First-principles data

| compound | case | theory | remark | result |
|---|---|---|---|---|
| native-oxide model for ruthenium consisting of a disordered RuO2 layer on Ru(0001) with 3.8 OH per square nanometre | reaction O-H* + Ru(acac)3 → O-Ru(acac)2* + Hacac (Ru(acac)3 = tris(acetylacetonato)ruthenium), in-plane cell area 1.57 nm², pressure of the gas 10 Pa | transition-state theory on optB88-vdW//r2SCAN+rVV10 | r2SCAN+rVV10 missed its lab check on sticking probabilities; its electronic state is in doubt; one patch of a glass that a learned potential made | activation energy for reaction out of the adsorbed state from the Arrhenius equation at 250 °C 1.10 eV; common logarithm of the forward reaction rate coefficient (per second, from the adsorbed state) at 250 °C 2.4; log k_b (base 10, backward reaction, s⁻¹) at 250 °C 3.3; log10 of the reaction probability at 250 °C -2.6 |
| clean Ru(0001) | tricarbonyl(trimethylenemethane)ruthenium adsorbed on a full inhibitor layer of 1,3-diisopropylimidazol-2-ylidene (bound by IiPr → C9H15N2* + ½ H2; 1.9 per nm²), less one molecule per cell,, simulation cell cross-section 1.57 nm² | r2SCAN+rVV10 | - | d_min(C_molecule–Ru_surface) 1.98 Å; height of the precursor's Ru relative to the undisturbed layer's topmost non-H atom -1.8 Å; sum of the Bader net atomic charges over the adsorbed molecule -1.65 e |